Calculated properties

V6MnGa (P4/mmm) by DFT (r2SCAN) => formation energy -0.11 eV/atom
hexagonal Pr7Pt3 (P63mc, No. 186) by DFT (r2SCAN) => formation energy -0.79 eV/atom
rhombohedral Sn4Sb3 (R-3m, No. 166) by rev-vdW-DF2 => formation energy -0.03 eV/atom
rhombohedral SrAl2As2O7 (R-3c, No. 167) by DFT (r2SCAN) => formation energy -2.53 eV/atom
cubic CdIn7 (Fm-3m, No. 225) by DFT (r2SCAN) => formation energy 0.01 eV/atom
tetragonal Ca6ZnMnO8 (P4/mmm, No. 123) by r²SCAN+U => formation energy -2.86 eV/atom
monoclinic Mn3Ga2Al2 (C2/m, No. 12) by DFT (r2SCAN) => formation energy -0.23 eV/atom
CdIn10S16 (P-4m2), no spin by DFT (r2SCAN) => formation energy -0.77 eV/atom
cubic V2MoRu (F-43m, No. 216) by DFT (r2SCAN) => formation energy -0.17 eV/atom
monoclinic Pt2PdSi (C2/m, No. 12) by DFT (r2SCAN) => formation energy -0.53 eV/atom
rhombohedral RhTe6I3 (R-3c, No. 167) by HSE06+D3 => formation energy -0.26 eV/atom
orthorhombic BaPdS2 (Cmcm, No. 63) by r²SCAN+U => formation energy -1.44 eV/atom
rhombohedral Sc3NCl3 (R-3, No. 148) by r²SCAN+rVV10 => formation energy -2.14 eV/atom
rhombohedral ordered Ta0.5Nb0.5C (R-3m, No. 166) by DFT (r2SCAN) => formation energy -0.67 eV/atom
rhombohedral Li2SrZn2Ge2 (R-3m, No. 166) by DFT (r2SCAN) => formation energy -0.51 eV/atom
monoclinic In3GaTi2O10 (P21, No. 4) by r²SCAN+U => formation energy -2.48 eV/atom
orthorhombic CaTi2O5 (Pbam, No. 55) by r²SCAN+rVV10 => formation energy -3.46 eV/atom
defect chalcopyrite ZnGa2S4 by DFT (r2SCAN) => formation energy -0.89 eV/atom
tetragonal Mn2FeAl3 (P4/mmm, No. 123) by DFT (r2SCAN) => formation energy -0.28 eV/atom
orthorhombic RbSeO2F (Pnma, No. 62) by PBE0 => formation energy -1.55 eV/atom
cubic Hf3Te (Pm-3m, No. 221) by DFT (r2SCAN) => formation energy -0.16 eV/atom
tetragonal Lu4SiSe3 (I4/mmm, No. 139) by DFT (r2SCAN) => formation energy -1.65 eV/atom
Sr2CuCoN2 (Pmmm) by DFT (r2SCAN) => formation energy -0.55 eV/atom
orthorhombic ZrSn2Se4 (Pbam, No. 55) by r²SCAN+rVV10 => formation energy -0.91 eV/atom